Calculated properties

Si: the Si(001) surface with 1 Ge and 3 H added, structure 56fc4d; r2SCAN; energy relative to the starting structure: -0.37 eV